| compound | symmetry | system | functional | remark | result |
|---|---|---|---|---|---|
| monoclinic hafnium oxide | P21/c | complex of Si incorporated on the Hf sublattice and F incorporated on the O sublattice, charge 0, spin 1/2, on the O site with 3 Hf at a mean 2.08 Å, about C1 symmetry, nucleus: F with 2 Hf at 2.07 to 2.19 Å, part of the defect, 2.54 Å from the atom with the most spin | r²SCAN on HSE06 geometries | - | net spin on the atom (in its Voronoi cell) 0.046 electrons |
| 3C-silicon carbide | F-43m | Au incorporated on the Si sublattice, 3C polytype, charge +1, spin 1, about C1 symmetry, nucleus: Au with 4 C at 2.10 to 2.12 Å, part of the defect, 2.12 Å from the atom with the most spin | HSE06 hybrid DFT | the ground state is unsure | net spin on the atom (in its Voronoi cell) 0.362 electrons; net s spin on the atom (in its PAW sphere) -0.014 electrons; net p spin on the atom (in its PAW sphere) 0.176 electrons; net d spin on the atom (in its PAW sphere) 0.183 electrons |